surface reaction N2O* → N2* + O* over Ru(0001) at a Me-amd coverage of 3.1 per nm², 1.59 nm² cell, Me-amd: N,N'-dimethylacetamidinate
functional: r2SCAN+rVV10//rev-vdW-DF2
remark: the same calculation in rev-vdW-DF2 missed its lab check on clean surfaces' barriers; the saddle has no imaginary mode on a rigid slab; the saddle is mainly another motion than the bond's breaking; the clean surface's cell may differ in width
TS energy shift, covered minus clean surface, gas-referenced: 0.20 eV